Calculated properties

formula	space group	method	remark	result
GaPt2Y3	P4/mmm	DFT (r2SCAN)	without LO-TO splitting	ω_max(Γ) 193 cm^-1
H2InBr5	P1	rVV10	-	heat of formation -0.69 eV per atom